Formula & Symmetry & System & Functional & Work function [eV] \\
\hline
VW$_{2}$Si$_{6}$ & Immm, orthorhombic & (010) face, 7.8 Å thick film & r2SCAN+rVV10 & 4.53 \\
Ta$_{2}$WMn & - & (100) film, ~9 Å slab cut parallel to {110} of the cubic parent structure, with Fe occupying the outermost Mn sites & HSE12s+SOC & 4.81 \\